Simulation summary

According to r2SCAN+rVV10, oxygen vacancy (V_O) close to the interface between amorphous HfO₂ and amorphous InGaZn₄O₇ (2.9 Å into the amorphous InGaZn4O7 from interface 2, total charge 0, reaction: the O vacancy + H2 → 2 H on its cations) (remark: one path at one site in one model; the reactants have a lower arrangement; not checked against measurements) has a forward energy barrier of 0.42 eV and an energy difference between final and initial states, E_f − Ei of -0.98 eV. According to HISS, an O vacancy near the interface of HfO2/SiO2 on Si(001) (model 2) (0.8 Å into the amorphous SiO2 from interface 1, the upper (001) face of Si against SiO2, total charge 0, reaction: Si-Si + H2O → Si-OH + H-Si) (remark: one path at one site in one model; not checked against measurements) has a forward energy barrier of 1.04 eV, a reverse energy barrier of 2.98 eV and an energy difference between final and initial states, E_f − Ei of -1.94 eV.